Computed values

r2SCAN predicts that Fe2TiSi in Fm-3m (elements: Fe and Ti) has a lowest Fe–Ti antisite pair formation energy of 3.19 eV.